First-principles data

Calculations on PdP₃ (palladium triphosphide) (space group Im-3) (r2SCAN structure) with DFT-PBEsol yield a ballistic-limit conductance per cross-sectional area, current crossing the (001) plane of 0.315 ×10¹⁵ S/m², a ballistic-limit conductance per cross-sectional area, current crossing the (110) plane of 0.317 ×10¹⁵ S/m² and a ballistic-limit conductance per cross-sectional area, current crossing the (111) plane of 0.318 ×10¹⁵ S/m². Calculations on intermetallic LuZn₁₂ (space group I4/mmm) (r2SCAN structure) with DFT-PBEsol yield a ballistic-limit conductance per cross-sectional area, current crossing the (001) plane of 0.598 ×10¹⁵ S/m², a ballistic-limit conductance per cross-sectional area, current crossing the (100) plane of 0.407 ×10¹⁵ S/m², a ballistic-limit conductance per cross-sectional area, current crossing the (110) plane of 0.423 ×10¹⁵ S/m², a ballistic-limit conductance per cross-sectional area, current crossing the (101) plane of 0.558 ×10¹⁵ S/m² and a ballistic-limit conductance per cross-sectional area, current crossing the (111) plane of 0.534 ×10¹⁵ S/m². With r2SCAN + spin-orbit coupling, we obtain for orthorhombic platinum monogermanide (r2SCAN structure, axes b < a < c) a ballistic-limit conductance per cross-sectional area, current crossing the (111) plane of 0.400 ×10¹⁵ S/m². With DFT-HSE06, we obtain for BaNi2P2 (space group I4/mmm) (r2SCAN structure) a ballistic-limit conductance per cross-sectional area, current crossing the (001) plane of 0.331 ×10¹⁵ S/m², a ballistic-limit conductance per cross-sectional area, current crossing the (100) plane of 0.798 ×10¹⁵ S/m², a ballistic-limit conductance per cross-sectional area, current crossing the (110) plane of 0.784 ×10¹⁵ S/m², a ballistic-limit conductance per cross-sectional area, current crossing the (101) plane of 0.775 ×10¹⁵ S/m² and a ballistic-limit conductance per cross-sectional area, current crossing the (111) plane of 0.771 ×10¹⁵ S/m². Calculations on α-Rh₂As (r2SCAN structure) with DFT-HSE06 yield a ballistic-limit conductance per cross-sectional area, current crossing the (001) plane of 0.745 ×10¹⁵ S/m², a ballistic-limit conductance per cross-sectional area, current crossing the (110) plane of 0.710 ×10¹⁵ S/m² and a ballistic-limit conductance per cross-sectional area, current crossing the (111) plane of 0.724 ×10¹⁵ S/m². With RPBE, we obtain for MoPt2-type Ni₂V (remark: not checked against measurements) a ballistic-limit conductance per cross-sectional area, current crossing the (001) plane of 0.602 ×10¹⁵ S/m², a ballistic-limit conductance per cross-sectional area, current crossing the (100) plane of 1.41 ×10¹⁵ S/m², a ballistic-limit conductance per cross-sectional area, current crossing the (010) plane of 1.14 ×10¹⁵ S/m², a ballistic-limit conductance per cross-sectional area, current crossing the (110) plane of 1.32 ×10¹⁵ S/m², a ballistic-limit conductance per cross-sectional area, current crossing the (101) plane of 1.35 ×10¹⁵ S/m² and a ballistic-limit conductance per cross-sectional area, current crossing the (011) plane of 1.05 ×10¹⁵ S/m². Calculations on intermetallic Li₂CuSn (space group F-43m) (r2SCAN structure) with LAK yield a ballistic-limit conductance per cross-sectional area, current crossing the (001) plane of 0.663 ×10¹⁵ S/m², a ballistic-limit conductance per cross-sectional area, current crossing the (110) plane of 0.666 ×10¹⁵ S/m² and a ballistic-limit conductance per cross-sectional area, current crossing the (111) plane of 0.685 ×10¹⁵ S/m². With LAK, we obtain for ZrSb2 (space group Pnnm) (r2SCAN structure, axes c < a < b) a ballistic-limit conductance per cross-sectional area, current crossing the (111) plane of 0.0949 ×10¹⁵ S/m². Calculations on intermetallic LiLaBi₂ (space group P4/nmm) (r2SCAN structure) with r2SCAN + spin-orbit coupling (remark: without dispersion, so weakly bound layers or chains may lie too far apart) yield a ballistic-limit conductance per cross-sectional area, current crossing the (001) plane of 0.0499 ×10¹⁵ S/m², a ballistic-limit conductance per cross-sectional area, current crossing the (100) plane of 0.204 ×10¹⁵ S/m², a ballistic-limit conductance per cross-sectional area, current crossing the (110) plane of 0.176 ×10¹⁵ S/m², a ballistic-limit conductance per cross-sectional area, current crossing the (101) plane of 0.190 ×10¹⁵ S/m² and a ballistic-limit conductance per cross-sectional area, current crossing the (111) plane of 0.170 ×10¹⁵ S/m². Calculations on La2Rh3Si5 (space group Ibam) (r2SCAN structure, axes c < a < b) with LAK yield a ballistic-limit conductance per cross-sectional area, current crossing the (111) plane of 0.316 ×10¹⁵ S/m². With DFT-r2SCAN, we obtain for Al3Ni (space group Pnma) (remark: not checked against measurements) a ballistic-limit conductance per cross-sectional area, current crossing the (111) plane of 0.487 ×10¹⁵ S/m² and an orientation-averaged ballistic conductance per unit area of 0.493 ×10¹⁵ S/m². Calculations on HfCo₂Si₂ (hafnium cobalt silicide) (space group I4/mmm) (r2SCAN structure) with r2SCAN + spin-orbit coupling yield a ballistic-limit conductance per cross-sectional area, current crossing the (001) plane of 0.743 ×10¹⁵ S/m², a ballistic-limit conductance per cross-sectional area, current crossing the (100) plane of 0.493 ×10¹⁵ S/m², a ballistic-limit conductance per cross-sectional area, current crossing the (110) plane of 0.473 ×10¹⁵ S/m², a ballistic-limit conductance per cross-sectional area, current crossing the (101) plane of 0.528 ×10¹⁵ S/m² and a ballistic-limit conductance per cross-sectional area, current crossing the (111) plane of 0.501 ×10¹⁵ S/m². With DFT-r2SCAN, we obtain for L21 AlNbNi₂ (r2SCAN structure) (remark: the lattice has imaginary phonons at 295 K in one or more functionals) a ballistic-limit conductance per cross-sectional area, current crossing the (001) plane of 0.565 ×10¹⁵ S/m², a ballistic-limit conductance per cross-sectional area, current crossing the (110) plane of 0.595 ×10¹⁵ S/m² and a ballistic-limit conductance per cross-sectional area, current crossing the (111) plane of 0.620 ×10¹⁵ S/m². With r2SCAN + spin-orbit coupling, we obtain for NiPdGe (space group P4/nmm) (r2SCAN structure) a ballistic-limit conductance per cross-sectional area, current crossing the (001) plane of 0.250 ×10¹⁵ S/m², a ballistic-limit conductance per cross-sectional area, current crossing the (100) plane of 0.291 ×10¹⁵ S/m², a ballistic-limit conductance per cross-sectional area, current crossing the (110) plane of 0.284 ×10¹⁵ S/m², a ballistic-limit conductance per cross-sectional area, current crossing the (101) plane of 0.284 ×10¹⁵ S/m² and a ballistic-limit conductance per cross-sectional area, current crossing the (111) plane of 0.274 ×10¹⁵ S/m². Calculations on LaNi₂Ge₂ (lanthanum nickel germanide) (space group I4/mmm) (r2SCAN structure) with LAK yield a ballistic-limit conductance per cross-sectional area, current crossing the (001) plane of 0.664 ×10¹⁵ S/m², a ballistic-limit conductance per cross-sectional area, current crossing the (100) plane of 0.614 ×10¹⁵ S/m², a ballistic-limit conductance per cross-sectional area, current crossing the (110) plane of 0.597 ×10¹⁵ S/m², a ballistic-limit conductance per cross-sectional area, current crossing the (101) plane of 0.664 ×10¹⁵ S/m² and a ballistic-limit conductance per cross-sectional area, current crossing the (111) plane of 0.632 ×10¹⁵ S/m². With DFT-r2SCAN, we obtain for spinel nickel cobalt sulfide (r2SCAN structure) a ballistic-limit conductance per cross-sectional area, current crossing the (001) plane of 0.305 ×10¹⁵ S/m², a ballistic-limit conductance per cross-sectional area, current crossing the (110) plane of 0.340 ×10¹⁵ S/m² and a ballistic-limit conductance per cross-sectional area, current crossing the (111) plane of 0.359 ×10¹⁵ S/m².